First-principles data

harmonic transition-state theory on rev-vdW-DF2 gives the reaction of adsorbed MoBr4 with adsorbed hydrogen to form adsorbed MoBr3 and adsorbed HBr on Mo/Si-terminated tetragonal MoSi2(110) (remark: this method missed its lab check on barriers; the saddle is only one stage's, and another may be higher; DFT didn't follow the whole path; the saddle is mainly another motion than the bond's breaking) a lg(kf/s⁻¹) at 200 °C, site-normalised, unit coverages of -8.1, a lg(kf/s⁻¹) at 300 °C, site-normalised, unit coverages of -4.3, a lg(kf/s⁻¹) at 400 °C, site-normalised, unit coverages of -1.7 and a log₁₀(k_−1/s⁻¹), reverse step, per site with θ = 1 for each reacting adsorbate, T = 300 °C of 9.1. HSE06-D3//r2SCAN+rVV10 predicts that O2 adsorbed on Ge(111), with one Cl on each top Ge atom (coverage 0.80 per nm², intact) (remark: not checked against measurements) has an adsorption energy, negative when adsorption is favourable of -0.07 eV. r2SCAN+rVV10 gives m-phase Hf0.5Zr0.5O2 (P21/c) containing barium at 3.12% and tungsten at 3.12% of all cations (zero pressure, one Hf15Zr15BaWO64 SQS) a β of 98.7 deg and a cell volume divided by the number of cation sites of 34.87 Å^3. B3LYP-D4/C-PCM predicts that the intermediate in the aqueous cleavage of the Si-Si bond of SiH2F-SiH3 (a cluster model of silicon) by HF with H3O⁺ (3 further explicit waters, etchant at 1 mol/L, its parts already together, associative path; at this point: adduct) has a Si–Si distance to the leaving group of 2.350 Å. HISS + one-dimensional multiphonon theory with HSE06 coupling predicts that a vacancy of As in zinc-blende AlAs in F-43m (net spin 0 μB at charge +1 and 1 μB at charge 0) (remark: one charge is never the lowest (negative U); the carrier changes its orbital on the way; from an extrapolated curve; other routes probably dominate; such values missed their lab check badly, and real capture can be far faster) has an electron-capture cross section of the +1 charge state at 300 K, direct multiphonon process of 1.5e-17 cm². transition-state theory on PBEsol with r2SCAN+rVV10's prefactor predicts that a single Zr adatom on Cu(110) (remark: the same calculation in r2SCAN+rVV10 missed its lab check on barriers; the adatom is metastable, as it's lower once it enters or rearranges the surface) has a hop frequency per pathway in the second easiest direction at 25 °C of 1.8e-21 s⁻¹, a hop frequency per pathway in the second easiest direction at 100 °C of 8.8e-15 s⁻¹, a hop frequency per pathway in the second easiest direction at 250 °C of 3.7e-07 s⁻¹ and a hop frequency per pathway in the second easiest direction at 400 °C of 0.0061 s⁻¹. PBEsol (partly with r2SCAN force constants) + T-matrix and Boltzmann transport gives Ni substituting for Ga (NiGa) in alpha-gallium oxide (q = -1, S = 2/2, n_def = 1×10²⁰ cm⁻³, without phonon–carrier scattering, orientational average) (remark: the same calculation in r2SCAN missed its lab check on dopants that give free carriers; leaves out scattering by the defect's spin or reorientation) a lattice thermal conductivity at 300 K with defect scattering from the mass difference only of 15.2 W m-1 K-1. BEEF-vdW on rev-vdW-DF2 geometries predicts that an ordered monolayer of the thiol C12H26S (R-SH → RS* + ½ H2, R = dodecyl) on bare Nb(110) substrate (coverage 4.34 molecules nm⁻², 1 per surface cell) (remark: this kind of calculation missed its lab check; such changes were mostly too negative) has a change in work function after coating (Δφ) of -2.01 eV.